Computed values

r²SCAN+rVV10 run on Al₂Te₂Se (Imm2), neutral aluminum-site vacancy, in the aluminum-rich limit finished: formation energy E_f = 3.72 eV